Calculated properties

formula; case; method; remark; work function with the adsorbate [eV]
bare Ta(110) surface; reacted SiH4 (split into SiH (on Ta) and 3 × H (on Ta)), coverage 0.81 per nm²; r²SCAN on r²SCAN+rVV10 geometries; other products may be lower; 4.81